Calculated properties

At the r²SCAN+D3(BJ) level, ZnHgMg2TeSe3 (space group Pmm2) (remark: doubtful: it includes the strain energy of another functional's geometry) shows an energy of mixing ΔE_mix (reference states: Mg2HgZnTe4 and Mg2HgZnSe4, both in space group Pmm2) of 14.71 meV per atom.